formula, space group, case, theory, remark, result
gas-phase ion-pair formation e⁻ + PdH(acac) → PdH⁺ + acac⁻ + e⁻, -, acac: acetylacetonato, ωB97M-V//ωB97X-D3(BJ), not checked against measurements, reaction threshold energy from thermochemistry at 0 K 8.24 eV
O in place of one Ni atom in the top plane of the ferromagnetic Ni(111) surface, -, O relaxes off the site, rev-vdW-DF2, "metastable, as the impurity lies lower away from the site", O height above the topmost atoms of the clean surface 0.70 Å; off-center displacement of O 1.28 Å; O–Ni nearest-neighbour distance 1.79 Å; O Bader charge -0.86 e; change in the slab's magnetic moment -0.4 μB; maximal displacement magnitude among host atoms 0.38 Å
MoSi2 (moly disilicide), I4/mmm, "vanadium on the molybdenum sublattice at the (110) stacking fault, R = 1/4[1-11]", RPBE on r2SCAN geometries, not checked against measurements, "E_seg at the site nearest the fault plane, negative for binding -0.111 eV"
transformation of HF plus Si(OH)(GeH3)2(SiH3) into SiF(OH)(GeH3)2 plus SiH4 under aqueous conditions, -, "non-ionized species at 1 mol·L⁻¹ in pure water, solvent not modeled explicitly", PBE0-D3(BJ)/SMD//B3LYP-D4, checked against only a few measurements; the continuum hydrates HF too weakly, ΔG of reaction (25 °C) -110.9 kJ mol⁻¹
aqueous oxidation of the Si-Si bond of Si(OH)3-SiH3 (a cluster model of silicon) by H2O2 with H3O⁺, -, "multi-step oxidation pathway, 3 extra explicit waters, 1 mol L⁻¹ pre-associated etchant", PBE0-D3(BJ)/SMD//B3LYP-D4, this method missed its lab check, "G(reactant complex) − G(separated reactants) at 25 °C 9.5 kJ mol⁻¹; ΔG‡(TS1) relative to separated reactants (Si–O formation + 2 H transfers, 25 °C) 66.6 kJ mol⁻¹; ΔG(INT) vs. separated reactants (adduct, 25 °C) 59.5 kJ mol⁻¹; Gibbs free energy of TS2 (Si–O bond formation, Si–Si and O–O bond cleavage, 2 H transfers) relative to the separated reactants at 25 °C 77.7 kJ mol⁻¹; Gibbs energy ΔG of the post-reactive complex relative to the reactants at infinite separation (25 °C) -524.0 kJ mol⁻¹"
bare Ru(0001), -, "full inhibitor layer of phenylphosphonic acid (bound by PhPO3H2 → PC6H6O3* + ½ H2), 1.57 nm² cell, 1.9 molecules per nm²", r2SCAN+rVV10, this method missed its lab check on layers' densities and losses, mean ΔE_rxn per molecule -4.46 eV; reaction energy for returning the most weakly bound molecule to the layer -4.40 eV
a free-standing (001) film of 6 cation layers cut from polar orthorhombic (Pca21) Hf0.5Zr0.5O2, -, "polar axis c, Hf and Zr in alternate planes, 1×2 cell, with 2 × (OH⁻ added on the positive face and H⁺ added on the negative face), doped with 1 Ti for Hf per 53 Å² cell, dopants in the middle layers", r2SCAN on r2SCAN+rVV10 geometries, not checked against measurements, "E_sol (from rutile TiO2, releasing m-HfO2) 0.219 eV per Ti"
HCOOH adsorbate on hexagonal La2O3(0001) bearing 10.0 OH per nm² from hydroxylation, -, "undissociated, 0.83 molecules/nm²", r2SCAN+rVV10, "one of several forms of this termination; the surface is metastable, as it has a lower form; at best metastable, as a reacted form is lower in r2SCAN+rVV10; a bond of the surface opens", "substrate deformation energy E_def,sub 1.38 eV; ΔE_def of the adsorbate 1.85 eV; interaction energy of adsorbate and substrate frozen in their adsorbed geometries -3.91 eV; nonlocal vdW term of the adsorption energy -0.26 eV; change in vibrational zero-point energy (ZPE) due to adsorption 0.06 eV; highest-frequency harmonic mode of the adsorbate 3181 cm^-1"
HBr adsorbed on hydroxylated bixbyite Y2O3(111) with 3.1 × 10¹⁴ bridging OH per cm², -, "undissociated, 0.52 molecules/nm²", HSE06-D3//r2SCAN+rVV10, "not checked against measurements; at best metastable, as a reacted form is lower in r2SCAN+rVV10", "adsorption energy, negative when adsorption is favourable -0.46 eV"
H3O⁺-assisted hydrolysis of Si(CH2SiH3)(OH)2–NHSiH3 (a cluster mimicking SiCN) at the Si–N bond in water, -, "associative attack at 1 molar etchant, with 3 more water molecules included explicitly", ωB97M-V/SMD//B3LYP-D4, this method missed its lab check; ωB97M-V's Si-N barriers are far below those from measured etch rates, "free energy of activation ΔG_act (25 °C, max. rise from reactants or any prior minimum) 44.9 kJ mol⁻¹; lg(k/s⁻¹) per bond from Eyring theory at 25 °C and c(etchant) = 1 mol/L 4.9; log10 of the dilute-limit bimolecular TST rate constant per bond in M⁻¹ s⁻¹ at 25 °C 4.9"
reaction Pt(CH2)(CH3)* → Pt(CH3)* + CH2* on Si-terminated PtSi(011) (axes b < a < c), -, -, harmonic transition-state theory on r2SCAN+rVV10//rev-vdW-DF2, the same calculation in rev-vdW-DF2 missed its lab check on barriers, log₁₀ of the forward rate constant kf (s⁻¹) at 200 °C 8.3; log₁₀ of the forward rate constant kf (s⁻¹) at 300 °C 9.1; log₁₀ of the forward rate constant kf (s⁻¹) at 400 °C 9.7; base-10 logarithm of the per-site reverse rate constant in s⁻¹ at 300 °C and unit coverages 9.2
"aqueous conversion of [ScCl(H2O)7]²⁺ (square antiprismatic, singlet) to [ScCl(H2O)5]²⁺ (octahedral, singlet)", -, liquid water as the balancing species, PBE0-D3(BJ)/SMD//B3LYP-D4 with no outer waters, not checked against measurements, ΔG°(25 °C) -29.2 kJ mol⁻¹
"tetragonal (P42/nmc) phase of ZrO2 doped with Sm on 12.5% of cation sites, with 3.12% of the O sites vacant for charge compensation", -, "zero pressure, one Zr28Sm4O62 SQS", HSE06 on r2SCAN+rVV10 geometries, not checked against measurements; a more distorted form of the stress-free polar phase is lower; 4f levels left out, "highest occupied electronic level measured from that of the polar Pca2_1 structure, with energies lined up at the anions -0.05 eV; conduction band minimum relative to that of the polar Pca21 phase (aligned at the anions) 0.45 eV"
the reaction CH3CHCHN(CH3)CH3* → N(CH3)2* + CH3CHCH* on Ni/Si-terminated NiSi(111), -, -, harmonic transition-state theory on r2SCAN+rVV10//rev-vdW-DF2, the same calculation in rev-vdW-DF2 missed its lab check on barriers, log₁₀ of the forward rate constant kf (s⁻¹) at 200 °C 4.8; log₁₀ of the forward rate constant kf (s⁻¹) at 300 °C 6.4; log₁₀ of the forward rate constant kf (s⁻¹) at 400 °C 7.6; base-10 logarithm of the per-site reverse rate constant in s⁻¹ at 300 °C and unit coverages -5.3; log₁₀ of the surface reaction probability per collision from the gas phase at 300 °C 0.0
bulk solid CoCl2, R-3m, etch reaction CoCl2(s) + 2 NMe3(g) → CoCl2(NMe3)2(g), RPBE//r2SCAN+rVV10, only r2SCAN+rVV10 has a lab check's verdict, ΔE_rxn per atom removed (overall reaction) -0.65 eV
reaction of [Hf(OH)2(H2O)6]²⁺ with C2H5NO2 in water to give [Hf(C2H5NO2)(OH)2(H2O)3]²⁺ and 3 H2O, -, "ligand, in any protonation state: glycinate", PBE0-D3(BJ)/SMD//B3LYP-D4 with 12 explicit outer waters, "not checked against measurements, and ωB97M-V/SMD's mean absolute error on binding constants is 1.8 log units", log10 equilibrium constant (25 °C) 7.4
the gas-phase reaction VO(OEt)3 → VO(OEt)2 + OEt, -, -, a collision-limit estimate on PBE0-D3(BJ), not checked against measurements, upper limit of log10 k∞ (k∞ in s⁻¹) at 200 °C -17.0; upper limit of log10 k∞ (k∞ in s⁻¹) at 300 °C -10.5; upper limit of log10 k∞ (k∞ in s⁻¹) at 400 °C -6.0
the gas-phase dissociative electron attachment e⁻ + OCH2CF3 → CF3⁻ + HCHO, -, "parent molecule: 2,2,2-trifluoroethoxyl radical", B2GP-PLYP-D3(BJ)//ωB97X-D3(BJ), not checked against measurements, reaction threshold energy from thermochemistry at 0 K -0.94 eV
electron-impact ion-pair formation from gas-phase SnF4(CO) producing SnF4⁻ and CO⁺, -, -, r2SCAN-D4//ωB97X-D3(BJ), not checked against measurements, reaction threshold energy from thermochemistry at 0 K 11.57 eV
an isolated pair of neutral Xe atoms, -, "lowest electronic state found, spin-unrestricted", scalar-relativistic Hartree-Fock, unlike r2SCAN's, number of spin-up minus spin-down electrons with the atoms 0.6 Å apart 4; number of spin-up minus spin-down electrons with the atoms 0.9 Å apart 0.00
baddeleyite-type hafnium dioxide, -, "nitrogen interstitial, charge +3, atom: Hf with 7 O at 1.99 to 2.30 Å and 1 N at 2.67 Å, 2.7 Å from the defect", PBEsol ΔSCF on r2SCAN geometries, "such values missed their lab check, which had only other elements; the frozen core may make Hf's shifts 10 to 20% too large", "EB(Hf 4f) − EB(Hf 4f, perfect crystal) 0.95 eV"
HfO2/SiO2 gate stack on Si0.75Ge0.25(001) biaxially strained to Si, -, O atom (bonded to 2 Si at 1.67 to 1.69 Å and 1 Hf at 2.49 Å; 0.6 Å into the amorphous SiO2 from the SiO2/HfO2 interface nearest the channel's lower face) in a stack, PBEsol ΔSCF on HSE06 geometries, atoms' shifts narrowly missed their lab check; one small model of the interface; the alloy is an ordered stand-in, "O 1s core-level shift relative to the mean binding energy inside the amorphous SiO2 on the channel's top face 0.50 eV; initial-state component of the O 1s binding-energy shift, referenced to the average peak position inside the a-SiO2 on the channel's top surface 0.73 eV; O 1s BE shift due to final-state effects, relative to the average line inside the amorphous SiO2 layer on the upper side of the channel -0.23 eV"
Al (aluminium), Fm-3m, Pd_Al at the unstable stacking fault along the 1/6[11-2] slip path on (111), PBEsol on r2SCAN geometries, not checked against measurements, "E_seg at the site nearest the fault plane, negative for binding 0.021 eV; minimum segregation energy among sites near the fault, negative if attractive -0.035 eV"
BF3* on W(110), -, -, rev-vdW-DF2, this method missed its lab check, "surface binding energy of the adsorbate, Eb (negative if bound) -0.64 eV; ΔE_form with HF, BH3 and H2 gases as the energy reference -4.79 eV"